- zirconium germanate (Cmmm, orthorhombic), biaxially strained by -3% in the (001) plane: hybrid DFT (HSE06) computed smallest direct gap 3.222 eV